DFT results

HSE06 run on alpha-aluminum oxide (R-3c, rhombohedral), C_Al–Y_Al pair, charge +2, spin 1/2, about C1 symmetry, nucleus: Al with 6 O at 1.82 to 2.00 Å, 1.82 Å from the atom with the most spin finished: quadrupole coupling eQVzz/h of ²⁷Al = -4.33 MHz, field-gradient asymmetry η = 0.78, net spin on the atom (in its Voronoi cell) = -0.007 electrons, net s spin on the atom (in its PAW sphere) = -0.003 electrons, net p spin on the atom (in its PAW sphere) = -0.004 electrons
PBEsol on HSE06 geometries run on w-aluminum nitride, Sc_Al–Ti_Al pair, charge -1, spin 1, about Cs symmetry, nucleus: Al with 4 N at 1.84 to 1.90 Å, 3.16 Å from the atom with the most spin, mean of 2 alike finished: quadrupole coupling eQVzz/h of ²⁷Al = -3.23 MHz, net spin on the atom (in its Voronoi cell) = 0.008 electrons